Al6NiLa (space group P4/mmm) / r2SCAN / Ni quadrupolar coupling magnitude: 0.985 MHz / frequency of the uppermost Ni NQR line: 0.493 MHz